## K2S3 (Cmc21)
DFT (PBE) results
theoretical smallest direct gap: 1.357 eV

## PbSnGeS4, two-dimensional structure
DFT (PBEsol) results
mean distance to the nearest neighbour: 2.588 Å
height between the outermost atoms: 10.13 Å
lattice constant a: 3.778 Å
mean distance from the S site to its first shell of neighbours: 2.643 Å